Calculated properties

Task: estimate the ωB97M-V//ωB97X-D3(BJ) result for the gas-phase dissociation NbCl5⁺ → NbCl4⁺ + Cl (remark: not checked against measurements).
Answer: dissociation energy at 0 K 0.46 eV

Task: estimate the ωB97M-V//ωB97X-D3(BJ) result for the gas-phase dissociation GaH3⁺ (in loosely held pieces) → GaH2 + H⁺ (remark: not checked against measurements).
Answer: dissociation energy at 0 K 6.61 eV

Q: What does ωB97M-V//ωB97X-D3(BJ) give for the gas-phase dissociation InCl2(OMe)⁻ → InCl(OMe)⁻ + Cl (remark: not checked against measurements)?
A: The dissociation energy at 0 K is 2.86 eV.

Task: estimate the ωB97M-V//ωB97X-D3(BJ) result for CO neutral loss (Rh(CO)(NH$_{3}$)⁻ → Rh(NH$_{3}$)⁻, gas phase) (remark: not checked against measurements; unsure, as CCSD(T) disagrees).
Answer: dissociation energy at 0 K 2.87 eV

Q: What does ωB97M-V//ωB97X-D3(BJ) give for the gas-phase dissociation AlMe2(OtBu)⁻ → AlMe2 + OtBu⁻ (remark: not checked against measurements; the ion is at best metastable)?
A: The dissociation energy at 0 K is 3.15 eV.

Task: estimate the ωB97M-V//ωB97X-D3(BJ) result for gas-phase elimination of atomic chlorine from GeF$_{2}$Cl$_{2}$⁺ yielding GeF$_{2}$Cl⁺ (remark: not checked against measurements).
Answer: dissociation energy at 0 K 1.23 eV

Task: estimate the ωB97M-V//ωB97X-D3(BJ) result for the gas-phase reaction MoCl$_{5}$(NCO)⁻ → MoCl$_{4}$(NCO) + Cl⁻ (remark: not checked against measurements; far from the other functionals).
Answer: dissociation energy at 0 K 2.53 eV

Task: estimate the ωB97M-V//ωB97X-D3(BJ) result for the gas-phase dissociation HOF⁺ → OF + H⁺ (remark: not checked against measurements).
Answer: dissociation energy at 0 K 5.07 eV

Task: estimate the ωB97M-V//ωB97X-D3(BJ) result for the gas-phase dissociation imidazole⁺ → C3H3N2⁺ (SMILES C1=CN=C[N]1) + H (remark: not checked against measurements).
Answer: dissociation energy at 0 K 4.93 eV

Task: estimate the ωB97M-V//ωB97X-D3(BJ) result for the gas-phase dissociation MoH2F4⁻ → MoH2F3 + F⁻ (remark: not checked against measurements).
Answer: dissociation energy at 0 K 3.66 eV

Task: estimate the ωB97M-V//ωB97X-D3(BJ) result for the gas-phase dissociation GaH2(PH3)⁻ → GaH2⁻ + PH3 (remark: not checked against measurements).
Answer: dissociation energy at 0 K 0.21 eV

Task: estimate the ωB97M-V//ωB97X-D3(BJ) result for the fragmentation pathway [HfF$_{2}$]⁺ → HfF + [F]⁺ (gas phase) (remark: not checked against measurements).
Answer: dissociation energy at 0 K 16.36 eV